With B3LYP-D4/C-PCM with no outer waters, we obtain for [Zr(C5H7O2)(OH)(H2O)4]²⁺(aq) (pentagonal bipyramidal, singlet, ligand bound by 2 carbonyl O; ligand, in any protonation state: acetylacetonate) a largest harmonic vibrational wave number ν̃ of 3862 cm⁻¹. With B3LYP-D4/C-PCM with no outer waters, we obtain for [Sb(OH)6]- (solvent: water) (octahedral coordination, spin singlet) a largest harmonic vibrational wave number ν̃ of 3784 cm⁻¹. With B3LYP-D4/C-PCM with no outer waters, we obtain for aqueous-phase [Co(OH)2(H2O)4] (octahedral structure, 2S + 1 = 4) a largest harmonic vibrational wave number ν̃ of 3837 cm⁻¹. With B3LYP-D4/C-PCM with no outer waters, we obtain for the aqueous species RuF2(OH)3(H2O)²⁻ (octahedral, spin multiplicity 2) a largest harmonic vibrational wave number ν̃ of 3808 cm⁻¹. With B3LYP-D4/C-PCM with no outer waters, we obtain for [TeO(OH)5]- (solvent: water) (octahedral coordination, spin singlet) a largest harmonic vibrational wave number ν̃ of 3751 cm⁻¹. Calculations on aqueous C3H8NO3⁺ (singlet, protonated at alcohol O, amine N and carboxyl O; ligand, in any protonation state: L-serinate) with B3LYP-D4/C-PCM with no outer waters yield a largest harmonic vibrational wave number ν̃ of 3797 cm⁻¹. With B3LYP-D4/C-PCM with no outer waters, we obtain for [Ni(C3H4N2)(OH)(H2O)4]⁺ dissolved in water (octahedral, triplet, ligand bound by 1 ring N, protonated at ring N; ligand, in any protonation state: pyrazole) a largest harmonic vibrational wave number ν̃ of 3831 cm⁻¹. Calculations on aqueous [Co(C2H4O7P2)(H2O)4]²⁻ (octahedral, quartet, ligand bound by 2 phosphoryl O, protonated at alcohol O; ligand, in any protonation state: 1-hydroxyethane-1,1-diphosphonate) with B3LYP-D4/C-PCM with no outer waters yield a largest harmonic vibrational wave number ν̃ of 3831 cm⁻¹. With B3LYP-D4/C-PCM with no outer waters, we obtain for [RuI(H2O)5]²⁺(aq) (octahedral, spin multiplicity 2) a largest harmonic vibrational wave number ν̃ of 3787 cm⁻¹. Calculations on [Ga(CHN4)(H2O)5]²⁺(aq) (octahedral, singlet, ligand bound by 1 ring N; ligand, in any protonation state: tetrazolate) with B3LYP-D4/C-PCM with no outer waters yield a largest harmonic vibrational wave number ν̃ of 3791 cm⁻¹. With B3LYP-D4/C-PCM with no outer waters, we obtain for [Cu(C2HO4)(H2O)5]⁺ dissolved in water (octahedral, doublet, ligand bound by 1 carboxyl O, protonated at carboxyl O; ligand, in any protonation state: oxalate) a largest harmonic vibrational wave number ν̃ of 3844 cm⁻¹. Calculations on [Fe(C4H5NO2)(OH)(H2O)4]²⁺(aq) (octahedral, sextet, ligand bound by 1 carbonyl O, protonated at amide N; ligand, in any protonation state: succinimidate) with B3LYP-D4/C-PCM with no outer waters yield a largest harmonic vibrational wave number ν̃ of 3816 cm⁻¹. With B3LYP-D4/C-PCM with no outer waters, we obtain for aqueous [TaF3(OH)2(H2O)] (octahedral, singlet) a largest harmonic vibrational wave number ν̃ of 3876 cm⁻¹. With B3LYP-D4/C-PCM with no outer waters, we obtain for aqueous C3H6NO2⁻ (singlet; ligand, in any protonation state: β-alaninate) a largest harmonic vibrational wave number ν̃ of 3560 cm⁻¹. With B3LYP-D4/C-PCM with no outer waters, we obtain for [Ni(C2H3N3)2(H2O)4]²⁺(aq) (octahedral, triplet, ligand bound by 2 ring N, protonated at ring N ×2; ligand, in any protonation state: 1,2,4-triazole) a largest harmonic vibrational wave number ν̃ of 3825 cm⁻¹. Calculations on [Sr(NO3)(H2O)8]⁺ dissolved in water (capped square antiprismatic, singlet, ligand bound by 1 O; ligand, in any protonation state: nitrate) with B3LYP-D4/C-PCM with no outer waters yield a largest harmonic vibrational wave number ν̃ of 3850 cm⁻¹. With B3LYP-D4/C-PCM with no outer waters, we obtain for [Al(C2HO4)(H2O)4]²⁺(aq) (octahedral, singlet, ligand bound by 2 carboxyl O, protonated at carboxyl O; ligand, in any protonation state: oxalate) a largest harmonic vibrational wave number ν̃ of 3800 cm⁻¹. With B3LYP-D4/C-PCM with no outer waters, we obtain for [SbF3(OH)]- (solvent: water) (seesaw geometry, singlet state) a largest harmonic vibrational wave number ν̃ of 3763 cm⁻¹. With B3LYP-D4/C-PCM with no outer waters, we obtain for aqueous-phase [Au(C6H4N3)(H2O)] (linear, singlet, ligand bound by 1 ring N; ligand, in any protonation state: benzotriazole) a largest harmonic vibrational wave number ν̃ of 3782 cm⁻¹. Calculations on aqueous [GeCl(OH)4]⁻ (trigonal bipyramidal, singlet) with B3LYP-D4/C-PCM with no outer waters yield a largest harmonic vibrational wave number ν̃ of 3805 cm⁻¹. With B3LYP-D4/C-PCM with no outer waters, we obtain for the aqueous species Si(C2H4NO2)(OH)5²⁻ (octahedral, singlet, ligand bound by 1 amine N; ligand, in any protonation state: glycinate) a largest harmonic vibrational wave number ν̃ of 3834 cm⁻¹. With B3LYP-D4/C-PCM with no outer waters, we obtain for aqueous-phase [Hg(C3H3O4)(OH)(H2O)2] (distorted seesaw, singlet, ligand bound by 1 carboxyl O, protonated at carboxyl O; ligand, in any protonation state: malonate) a largest harmonic vibrational wave number ν̃ of 3844 cm⁻¹. Calculations on the aqueous species WO2(C4H3O6)(OH)(H2O)²⁻ (distorted octahedral, singlet, ligand bound by 1 alcohol O and 1 carboxyl O, protonated at alcohol O; ligand, in any protonation state: L-tartrate) with B3LYP-D4/C-PCM with no outer waters yield a largest harmonic vibrational wave number ν̃ of 3796 cm⁻¹. With B3LYP-D4/C-PCM with no outer waters, we obtain for aqueous-phase [Hf(H3SiO4)(OH)3(H2O)2] (distorted octahedral, singlet, ligand bound by 1 O, protonated at O ×3; ligand, in any protonation state: silicate) a largest harmonic vibrational wave number ν̃ of 3863 cm⁻¹.